InGaZnO₄ (amorphous, low density, 5.24 g/cm³), O atom (neighbours Zn at 1.83 Å (which has 3 O), Zn at 1.86 Å (4 O), Zn at 1.91 Å (4 O); 2.89 Å from the defect) at an O vacancy (charge +2; the missing O was bonded to 1 In, 1 Ga and 1 Zn; nearest metals Zn at 2.2 Å, Ga at 3.0 Å, Zn at 3.4 Å, In at 3.4 Å and Zn at 3.4 Å) by r²SCAN (remark: such values missed their lab check; a learned potential made the glass; the structure isn't a minimum in HSE06; includes a lasting rearrangement of the glass) -> electric quadrupole coupling constant C_Q of the O-17 nucleus 4.51 MHz, asymmetry parameter η of the electric field gradient tensor 0.32